Simulation summary

LAK on r2SCAN geometries run on amorphous InGaZnO4 generated with a cooling rate of 3 K/ps, Zn atom (bonded to 4 O at 1.93 to 2.13 Å) (the lower in coupling of 2 such), melt-quench model no. 2, without defects (remark: such values missed their lab check; a learned potential made the glass) finished: ⁶⁷Zn quadrupolar coupling constant C_Q = 22.4 MHz